formula; symmetry; system; method; remark; result
D023 TiAl3; I4/mmm; -; r²SCAN; -; volume 16 Å³/atom
TiVRuC; P-3m1; B substituting for C (next to 6 Ti), 1 in 8; r²SCAN+SOC; -; DOS within ~0.4 eV of EF 0.652 states/eV per atom
Ga3Al3P5As; P1; neutral P vacancy (site 2 of 5), 24-atom cell, from the pure elements; MACE-MPA-0 (machine-learned potential); -; formation energy 2.9 eV
Zn2Mg2S3Se; P3m1; antimony substitutional on sulfur (SbS) (next to 1 Mg and 3 Zn), +1.6% biaxial strain in the (0001) plane (indexed on the ordered cell), 8.33% Sb doping; r²SCAN; doubtful: the moment doesn't fit the electron count, so bands are partly filled on this k-mesh; "cell spin magnetic moment 0.781 μ_B; largest single-site spin moment (m_max) 0.208 μ_B"
Ge3Si7; R3m; neutral Si-on-Ge antisite (next to 4 Ge), 40-atom cell, Si-rich; PET-MAD-S 1.6 (machine-learned potential); -; formation energy 0.0 eV
SnGeSi2O8; Imm2; -; TPSS; doubtful: it includes the strain energy of another functional's geometry; E_f -2.1 eV atom⁻¹
(100)-oriented GaLaBaO4 surface; I4mm; d_slab = 6.0 Å; GGA-PBE; -; computed electronic band gap 1.2 eV
(11-20)-oriented ordered Sc0.75Al0.25N surface; R-3m; d_slab = 6.2 Å; HSE; -; ionization potential 4.3 eV